Computed values

At the DFT (PBEsol) level, ordered GeS0.5Te0.5 (space group R3m) (+1.5% biaxial strain in the (0001) plane) (remark: without LO-TO splitting) shows a highest-frequency Γ mode without LO–TO splitting of 199 cm⁻¹. According to HSE06 hybrid DFT, Cu2HfP2 (space group P-3m1) (-1.5% biaxial strain in the (0001) plane) has a mean atomic volume of 15.1 Å^3/atom. According to GAM, Co4Pt5Cu (space group P4/mmm) (+1% biaxial strain in the (001) plane) has an electronic density of states near the Fermi level (within about 0.2 eV) of 1.039 states/eV per atom, a DOS spin polarization near EF of -71.81 % and a largest on-site spin moment of 2.098 μB. According to PET-OMAD-S (machine-learned potential), ScHfP (space group P4/nmm) (remark: without LO-TO splitting) has a highest-frequency Γ mode without LO–TO splitting of 326 cm⁻¹. According to DFT (PBEsol), CaLaAg (space group I4mm) has a wavenumber of the lowest-lying optical phonon at the Brillouin zone centre (negative if imaginary) of 87.63 cm⁻¹. At the HSE06 hybrid DFT level, RbKCsP (space group P63mc) shows a theoretical minimum direct band gap of 0.682 eV. At the r2SCAN meta-GGA level, Nb2MoAl7Co (space group Cm) shows a calculated density of 5.296 g/cm3, a ⟨dNN⟩ of 2.630 Å, a unit cell dimension a of 9.275 Å, a lattice parameter b of 3.702 Å, a unit cell dimension c of 9.979 Å and an angle β between the conventional lattice vectors a and c of 104.2 °. At the HSE06 hybrid DFT level, Y4RuNi3 (space group I4/mmm) (+1.5% biaxial strain in the (001) plane) shows a theoretical bandgap energy of 0.00 eV. According to vdW-DF-cx, YAuSTe (space group R-3m) (remark: doubtful: the gap is so narrow that the bands may be crossed or inverted) has a theoretical bandgap energy of 0.05 eV. At the PBEsol+SOC level, SrFeCr2O8 (space group P-3m1) (-1% uniaxial strain along [11-20]) shows a magnetization M of 0.33 μB/atom. According to r2SCAN meta-GGA, Pt3Ag2Cu2 (space group C2/m) (remark: without LO-TO splitting) has a highest-frequency Γ mode without LO–TO splitting of 192 cm⁻¹. At the AM05 level, antiperovskite La3InN (space group Pm-3m) (+3% biaxial strain in the (001) plane) shows a wavenumber of the lowest-lying optical phonon at the Brillouin zone centre (negative if imaginary) of 82.03 cm⁻¹. At the TPSS level, ordered Ta0.5Nb0.5S4 (space group P422) shows an electronic density of states near the Fermi level (within about 0.2 eV) of 0.205 states/eV per atom. Experiment gives CuF2 (P21/c) a density of 4.85 g/cm³. At the r2SCAN meta-GGA level, copper difluoride (space group Pa-3) shows a calculated density of 5.503 g/cm3, a ⟨dNN⟩ of 2.029 Å, a unit cell dimension a of 4.967 Å and a mean distance between the copper site and the 6 closest atoms of 2.029 Å. According to B3LYP, Li2CdSiTe4 (space group I-42m) has a theoretical minimum direct band gap of 2.439 eV. At the HSE06 hybrid DFT level, Ta2Sn2S6TeSe (space group Cm) shows an electronic density of states near the Fermi level (within about 0.4 eV) of 0.235 states/eV per atom.